Computed values

1. MgCd2ZnS4 (P-42m, tetragonal): GAM elastic constant C13 44.35 GPa, elastic constant C33 70.33 GPa, elastic constant C44 31.52 GPa, Poisson's ratio (Hill average) 0.317, longitudinal speed of sound in a polycrystal 4.667 km/s, transverse speed of sound in a polycrystal 2.417 km/s
2. Pb2ZrO2Se2 (I4/mmm, tetragonal), [110] axis strained uniaxially by +3%: DFT-PBEsol hole mass (harmonic mean over directions) 0.270 m_e, energy relative to the unstrained cell 11.02 meV/atom, uniaxial stress, positive in tension 5.761 GPa
3. Hf6VCrMn8 (I4/mmm, tetragonal): PET-OMat-S (machine-learned potential) elastic constant C44 43.73 GPa, Poisson's ratio (Hill average) 0.301, longitudinal speed of sound in a polycrystal 4.255 km/s, transverse speed of sound in a polycrystal 2.268 km/s, elastic Debye temperature 306.6 K
4. Y2FeC (Immm, orthorhombic), biaxial ε∥ = +1%, (001) plane: DFT-PBEsol density of states within about 0.2 eV of the Fermi level 0.821 states/eV per atom, mean Fermi velocity 2.830 10⁵ m/s, spin polarisation near the Fermi level 6.20 %, largest spin moment on one atom 0.933 μB, energy relative to the unstrained cell 2.684 meV/atom, mean in-plane stress, positive in tension 2.113 GPa